Simulation summary

We ran r²SCAN+rVV10 on the SnS-type SnTe monolayer (biaxial strain ε = +4%, uniform polarization switching, fixed cell) (remark: not checked against measurements) and found that its switching barrier is 37.53 meV per 4-atom cell.
We ran HSE06 on r²SCAN+rVV10 geometries on the SnS-type GeS monolayer (biaxial strain ε = +4%, uniform polarization switching, fixed cell) (remark: not checked against measurements; not at this method's own saddle) and found that its switching barrier is 652.43 meV per 4-atom cell.
We ran HSE06 on r²SCAN+rVV10 geometries on the SnS-type GeSe monolayer (biaxial strain ε = -4%, uniform polarization switching, fixed cell) (remark: not checked against measurements; not at this method's own saddle) and found that its switching barrier is 263.52 meV per 4-atom cell.
When the SnS-type SnSe monolayer (biaxial strain ε = -4%, uniform polarization switching, fixed cell) is calculated with r²SCAN+rVV10 (remark: not checked against measurements), the switching barrier is 21.24 meV per 4-atom cell.
We ran HSE06 on r²SCAN+rVV10 geometries on an SnS-type monolayer of SnS (at +2% biaxial strain, uniform polarization reversal at fixed lattice) (remark: not checked against measurements; not at this method's own saddle) and found that its switching barrier is 116.91 meV per 4-atom cell.